| formula | system | functional | remark | transition-state destabilisation relative to the clean surface, both energies referenced to the gas (positive = less stable) [eV] |
|---|---|---|---|---|
| the reaction CH3OH* → CH3O* + H* on Ru(0001) precovered with 1.9 chd per nm² | 1.59 nm² cell, chd: 1,3-cyclohexadiene | r²SCAN+rVV10//rev-vdW-DF2 | the same calculation in rev-vdW-DF2 missed its lab check on clean surfaces' barriers; the clean surface's cell may differ in width | 0.02 |